Computed values

amorphous SiO<sub>2</sub> surface with an OH density of 4.1 nm⁻², bis(cyclopentadienyl)dimethylhafnium adsorbed, slab cell with a surface area of 1.45 nm² | r²SCAN+rVV10 (remark: not checked against measurements; one patch of a glass that a learned potential made; the slab has a lower form) | molecular adsorption energy, E(surface + molecule) − E(surface) − E(molecule) -1.20 eV